Calculated properties

We ran r²SCAN+U and HSE06 on Co2As2O5 (P-1, #2) and found that its max. polar LO freq. is 818 1/cm. When CaC2 (I4/mmm) is calculated with r2SCAN, the max. polar LO freq. is 404 1/cm. We ran r2SCAN on hexagonal magnesium boron nitride and found that its max. polar LO freq. is 1848 1/cm. We ran r2SCAN on SnSi2O6 (C2/c, #15) and found that its max. polar LO freq. is 1210 1/cm. We ran r²SCAN and HSE06 on PuH2CP2O6 (C2/m) and found that its max. polar LO freq. is 3083 1/cm. When ordered Ba0.25Sr0.5Ca0.25Te (P2/m, #10) is calculated with r²SCAN and r²SCAN+rVV10, the max. polar LO freq. is 185 1/cm. We ran r2SCAN on Ba2BiO4 (C2, #5) and found that its max. polar LO freq. is 554 1/cm. When Zn2Ge3O8 (C2/m, #12) is calculated with r2SCAN, the max. polar LO freq. is 761 1/cm. We ran r2SCAN on ordered Cd0.25Zn0.75Se (P-43m, #215) and found that its max. polar LO freq. is 237 1/cm. We ran r2SCAN on K3Ta(O2)4 (I-42m) and found that its max. polar LO freq. is 887 1/cm. We ran r²SCAN and r²SCAN+rVV10 on AgMg2GaTe4 (I-42m) and found that its max. polar LO freq. is 287 1/cm. When 3R-gallium selenide is calculated with r²SCAN and r²SCAN+rVV10, the max. polar LO freq. is 309 1/cm. When Mg2NiTa2O8 (C2/c, #15) is calculated with r²SCAN+U and HSE06, the max. polar LO freq. is 861 1/cm. We ran r2SCAN on Ba2PdZrO6 (Fm-3m) and found that its max. polar LO freq. is 698 1/cm. When paraelectric hexagonal yttrium manganite (P63/mmc, #194) is calculated with r²SCAN+U and HSE06, the max. polar LO freq. is 780 1/cm. When BaW2TeO9 (P21, #4) is calculated with r2SCAN, the max. polar LO freq. is 954 1/cm. When SrVO2(PO4) (P21/c, #14) is calculated with r2SCAN, the max. polar LO freq. is 1168 1/cm. We ran r²SCAN+U and HSE06 on Co2SiO4 (Imma) and found that its max. polar LO freq. is 999 1/cm. We ran r²SCAN and HSE06 on Na2AgF4 (P21/c, #14) and found that its max. polar LO freq. is 496 1/cm. When PbS3 (P21/m, #11) is calculated with r²SCAN and r²SCAN+rVV10, the max. polar LO freq. is 665 1/cm. When Mg2MnSe3 (Imm2, #44) is calculated with r²SCAN+rVV10 and HSE06, the max. polar LO freq. is 335 1/cm. When Mg14NiMnO16 (Pmmm) is calculated with r²SCAN+U and HSE06, the max. polar LO freq. is 709 1/cm. When CaNi(CO3)2 (R-3, #148) is calculated with r²SCAN+U and HSE06, the max. polar LO freq. is 1574 1/cm. We ran r2SCAN on Mg2ZrSnO6 (R3, #146) and found that its max. polar LO freq. is 745 1/cm.